DFT results

Compound	Symmetry	Case	Theory	Remark	Result
YSc3O6	P21/m	-	DFT (r2SCAN)	-	bulk modulus 182 GPa
V4AlSiC2	P-6m2	-	DFT (r2SCAN)	-	volume 11.5 Å^3/atom
RuYCaSrO6	Pc	-	DFT (r2SCAN)	-	heat of formation -2.72 eV atom⁻¹
Mo7ReS16	Amm2	-	r2SCAN+rVV10	-	heat of formation -0.91 eV atom⁻¹
Pd2LaLi3	C2/m	(100) face	DFT (r2SCAN)	-	specific surface energy 0.75 J m⁻²
Mg4Hg3Sn	P4/mmm	(001) surface	DFT (r2SCAN)	-	specific surface energy 0.58 J m⁻²
FePd2Au	P4/mmm	neutral Au vacancy, Au-rich	DFT (r2SCAN)	-	formation energy 1.23 eV
CdCN2	R-3m	-	B3LYP	-	calculated band-gap energy 3.84 eV
Y3Au4Al7	C2/m	(100) surface	DFT (r2SCAN)	-	WF 3.65 eV
CaB4	P4/mbm	(111) face	DFT (r2SCAN)	-	specific surface energy 1.94 J m⁻²
InZnAsTe	Pmn2_1	-	hybrid DFT (HSE06)	-	calculated minimum direct band gap 1.23 eV; bandgap calculated with spin–orbit coupling (SOC) 1.03 eV
NaCl-type CdTe	-	(331) face	r2SCAN+rVV10	-	specific surface energy 0.42 J m⁻²
BeCdSe2	Pna2_1	-	evGW0 from r2SCAN	-	minimum direct band gap (evGW0) 3.38 eV
ZnTlF3	Pm-3m	-	DFT (r2SCAN)	-	density 7.75 g/cc; decomposition energy (negative if stable) -8 meV per atom; cohesive energy per atom 3.59 eV atom⁻¹
Zn2HgMgS4	I-42m	-	hybrid DFT (HSE06)	-	calculated band-gap energy 2.73 eV
Ho3AlC3	Pmma	(101) surface	r2SCAN+rVV10	perhaps lowered by a distortion	specific surface energy 1.48 J m⁻²
TiFe5	Cmmm	-	DFT (r2SCAN)	-	volume 12.1 Å^3/atom
Ga2Se5	C2/m	Ag_i center	r2SCAN+rVV10, against HSE06's band edges	-	depth of the donor charge transition level from the CBM 0.52 eV; acceptor ionization energy 1.34 eV; trap depth of the deepest defect level, relative to the nearest band edge 0.52 eV
Ga7Cd16Ag8AsS32	Cm	(010) face	DFT (r2SCAN)	-	specific surface energy 0.36 J m⁻²
Al2Pd5Si	Pnma	nonmagnetic calculation	DFT (r2SCAN)	-	heat of formation -0.77 eV atom⁻¹
Rh2As	Pnma	-	DFT (r2SCAN)	-	volume 14.3 Å^3/atom
Be8Al8MoSi7N24	P1	-	DFT (r2SCAN)	-	heat of formation -1.35 eV atom⁻¹
Ca2Ge7O16	P-4b2	(201) face	DFT (r2SCAN)	about 1.2 eV more on a face of like energy	χ (semilocal DFT) 3.49 eV; IE (semilocal DFT) 7.34 eV
Cd5Se4S	Imm2	-	r2SCAN+rVV10	-	heat of formation -0.73 eV atom⁻¹